Computed values

The 11 O atoms (those within 4 Å of the defect) at an O vacancy holding one H (charge +1; as H on metal; the missing O was bonded to 3 In and 1 Zn; nearest metals In at 1.8 Å, Zn at 2.0 Å, In at 2.2 Å, Ga at 3.5 Å and Zn at 3.7 Å) in amorphous indium gallium zinc oxide with an atomic ratio of In:Ga:Zn = 2:1:2 was studied in r2SCAN (remark: not checked against measurements; a learned potential made the glass; includes a lasting rearrangement of the glass; without the cell's charged background, about 0.2 eV higher per unit of positive charge), where its mean O 1s binding energy shift in the initial-state approximation, relative to the same atoms without the defect equals 0.10 eV.